Calculated properties

Calculations on a neutral P vacancy defect (VP) (3-fold site) in Ni3La2P4 [P-4m2, #115] (36-atom cell, from the pure elements) with r²SCAN+rVV10 yield an E_form of 2.24 eV.
With vdW-DF3-opt2, we obtain for the (010) surface of LiCNS [Pnma] (9.1 Å film) a valence band maximum below the vacuum level of 6.25 eV.
Calculations on Hg3ZnBeTe5 [Pm, #6] with LC-ωPBE yield a median photon energy hν for optical transitions of 9.218 eV.
With r2SCAN meta-GGA, we obtain for a neutral Sc vacancy (4-fold site) in YSc4CuS8 [R3m] (28-atom cell, from the pure elements) an E_form of 7.68 eV.
With r²SCAN+D3(BJ), we obtain for a sheet of In2Bi2Sb2Te9 [Cm, #8] (1 layer) a mean nearest-neighbour distance of 2.984 Å, a thickness t measured between outermost atomic centres of 7.434 Å, a cell parameter a of 4.288 Å and a b-axis length of 22.24 Å.
With vdW-DF2, we obtain for a (11-20)-oriented surface of PtCo4Rh2 [R3m, #160] (6.5 Å film) a N(E) within ~0.2 eV of E_F of 1.405 states/eV per atom, a spin polarization near E_F of -26.19 % and a maximum site-projected spin moment of 1.855 μ_B.
Calculations on Ni2Ir [I4/mmm, #139] with MACE-MPA-0 (machine-learned potential) yield an isotropic shear modulus μ (Hill approximation) of 105.4 GPa, a Young's modulus (Voigt–Reuss–Hill average) of 277.4 GPa, a c11 of 401.9 GPa, a c12 of 150.4 GPa, a c13 of 211.2 GPa and a c33 of 313.1 GPa.
Calculations on Co2Zr3Sc2 [P-1, #2] with DFT-LDA yield a N(E) within ~0.4 eV of E_F of 1.185 states/eV per atom.
Calculations on Sb substituting for Ti in ZrTi2N4 [Cmcm] (1 in 12) with optB88-vdW yield a N(E) within ~0.4 eV of E_F of 0.077 states/eV per atom.
With MVS, we obtain for a sheet of Sb2S3 [P-1] (1 layer) an E_vac − E_CBM of 3.09 eV.
With optB88-vdW, we obtain for a neutral Rh vacancy in ScRhIn5 [P4/mmm] (28-atom cell) a N(E) within ~0.4 eV of E_F of 0.417 states/eV per atom.
With HSE06 hybrid DFT, we obtain for Sn4Cu2Ni [C2/m, #12] a N(E) within ~0.2 eV of E_F of 0.267 states/eV per atom.
Calculations on Cu replacing Mg (CuMg) in ZrMgSb2 [P-3m1, #164] (1 in 9) with PET-OMat-S (machine-learned potential) yield an energy of substitution of 1.20 eV.
Calculations on Sn3Ti5 [P6_3/mcm, #193] with DFT (PBEsol) yield a N(E) within ~0.4 eV of E_F of 0.925 states/eV per atom.
Calculations on neutral interstitial N (N_i) in WZrN2 [P-6m2, #187] (32-atom cell, from the pure elements) with r²SCAN+SOC (remark: doubtful: it includes the strain energy of another functional's geometry) yield an E_form of -1.63 eV.
With DFT-LDA, we obtain for Ni substituting for Al in AgAlO2 [Pna21] (1 in 8) a net spin magnetisation per cell of 2.999 μ_B and a maximum site-projected spin moment of 1.775 μ_B.